Compound  System  Functional  Remark  Zn 2p3/2 BE (vs. E_vac of the adsorbate-free surface, one-point calibration to experiment) [eV]
hydroxylated (0001) slab of wurtzite ZnO (bridging OH: 5.6 nm⁻²)  surface Zn atom (bonded to 4 O; 1.3 Å below the adsorbate-free surface's top heavy atom; Zn-O 1.98 to 2.10 Å) beside the adsorbed product of the step OH* + AcOH → OAc* + H2O, coverage 0.92 per nm²  HSE06 ΔSCF on r2SCAN+rVV10 geometries  the slab has an unscreened polarization field; the slab's own field lowers the top's lines by roughly 0.2 eV against the substrate's; its calibration, in a metal, may not carry over; the product may have lower forms  1024.90